Simulation summary

When subsurface interstitial O under the Co/Si-terminated CoSi(100) surface (the most weakly bound atom of an adsorbed layer of 10.3 O atoms/nm² (8 per cell), with the others left on the surface, most stable site 2.15 to 4.3 Å deep) is calculated with rev-vdW-DF2, the largest shift in a host atom's position caused by all oxygen atoms in the cell is 0.44 angstrom and the elastic energy stored in the cell's host lattice by all its oxygen atoms is 3.90 eV. When the activated complex for fluorine diffusion into the (0001) face of Ti5Si3 terminated by silicon and titanium (weakest-bound atom of a 10.4 atoms/nm² F adlayer (5 per supercell), between its preferred adsorption site and its preferred subsurface site in the top 2.15 Å, others still adsorbed) is calculated with rev-vdW-DF2, the largest shift in a host atom's position caused by all fluorine atoms in the cell is 1.71 angstrom and the elastic energy stored in the cell's host lattice by all its fluorine atoms is 5.28 eV. When the transition state for diffusion of F into the Ru(0001) surface (the most weakly bound atom of an adsorbed layer of 5.2 F atoms/nm² (3 per cell), with the others left on the surface, between its most stable site on the surface and that 2.15 to 4.3 Å deep) is calculated with rev-vdW-DF2 (remark: the saddle leads to a state with a displaced host atom; the saddle leads to a state with another adatom moved), the largest shift in a host atom's position caused by all fluorine atoms in the cell is 1.00 angstrom and the elastic energy stored in the cell's host lattice by all its fluorine atoms is 5.59 eV. We ran rev-vdW-DF2 on subsurface interstitial S under the Rh(100) surface (1.7 S atoms/nm², most stable site 2.15 to 4.3 Å deep) and found that its max. host atom displacement is 1.19 angstrom and its lattice distortion energy of the host is 2.92 eV.